Simulation summary

1. Al2SeO6 (space group Pnnm): the study of doping limits (r2SCAN, against HSE06's band edges) p-type doping limit above the valence-band top 0.78 eV
2. SnGa4Sb2Te (space group I-4): r2SCAN+rVV10 computed least direct gap 0.36 eV
3. Ga2SiTe (space group I-42d): G0W0 from r2SCAN computed band gap by G0W0 1.55 eV
4. Ir7YSr24O48 (space group P-1): r2SCAN (remark: the magnetic order is undecided) largest atomic moment 1.20 μB, magnetisation 0.04 T, size of the spin polarisation at Fermi level 12 %, lead of parallel spins over the best other order -14 meV per magnetic atom
5. PuHgBi2 (space group P4/mmm): r2SCAN bulk modulus 53 GPa
6. In2BaTe4 (space group Cccm): r2SCAN bulk modulus 21 GPa
7. V3Sc2O8 (space group C2/m): r2SCAN shear modulus 64 GPa, Young's modulus 168 GPa
8. mcconnellite (copper(I) chromite): r2SCAN+U, quasi-harmonic to first order mean linear thermal expansion at 300 K by r2SCAN+U 5.0 10⁻⁶/K, mean linear thermal expansion from 300 to 1000 K by r2SCAN+U 6.6 10⁻⁶/K, mean Grüneisen parameter at 300 K by r2SCAN+U 0.82, thermal pressure coefficient at 300 K by r2SCAN+U 2.32 MPa/K, thermal expansion along a at 300 K by r2SCAN+U 6.9 10⁻⁶/K, thermal expansion along b at 300 K by r2SCAN+U 6.9 10⁻⁶/K